DFT results

HSEsol gives the intermetallic FeCo3Pd2(10-10) surface (P-3m1) (4.5 Å thick) (remark: doubtful: the run may have ended in a false, metastable or unconverged electronic or spin state) a density of states within about 0.2 eV of the Fermi level of 0.353 states/eV per atom and a spin polarisation near the Fermi level of -21.21 %. DFT-HSE06 gives a neutral Mn vacancy (VMn) in manganese gallate (I-4) (35-atom host supercell) (remark: doubtful) a theoretical widest gap near the Fermi level of 1.806 eV. HISS gives Cl substituting for Br in Ca3Cu2O4Br2 (I4/mmm) (10% Cl) a density of states within about 0.4 eV of the Fermi level of 0.105 states/eV per atom. DFT-r2SCAN predicts that a substitutional Sb impurity at the Si site (SbSi) (4-fold site) in PuPt2Si2 (plutonium platinum silicide) (Cmme) (on 1 of 12 sublattice sites) (remark: not the ground state) has a substitution energy of 1.29 eV. HSEsol gives a (010)-oriented surface of Pd2B (palladium boride) (Pnnm) (7.6 Å thick) (remark: doubtful: it includes the strain energy of another functional's geometry) a surface energy of 1.85 J/m2. PET-OMat-S (machine-learned potential) gives Y4BSe3 (Cmmm) a formation energy of -1.48 eV/atom. rev-vdW-DF2 gives a neutral Al-on-Ti antisite (AlTi) in intermetallic Ti2Al5 (P-1) (28-atom host supercell) a density of states within about 0.4 eV of the Fermi level of 0.584 states/eV per atom. CHGNet 0.3.0 (machine-learned potential) predicts that the (010) surface of Rb2NaMnO4 (P21/m) (14.9 Å film) has a surface energy of 0.25 J/m2. r²SCAN+D4 gives a substitutional Al impurity at the B site (AlB) (site 2 of 2) in InGa2B2As5 (R3m) (on 1 of 8 sublattice sites) a substitution energy of -2.05 eV. r²SCAN+D3(BJ)-ATM predicts that a neutral O vacancy (VO) (site 6 of 6) in SrBiNO5 (P1) (32-atom cell, chemical potentials of the pure elements) has a formation energy of 1.37 eV. DFT-r2SCAN predicts that gadolinium oxychloride (P4/nmm) has a volume of 17.4 Å³/atom. PBEsol+DMFT gives O substituting for N (next to 6 Ta) in Ta2VN3 (P-6m2) (1 in 12) a largest lasting moment of a d shell in the paramagnet of 0.075 μB and a largest instantaneous moment of a d shell of 1.692 μB.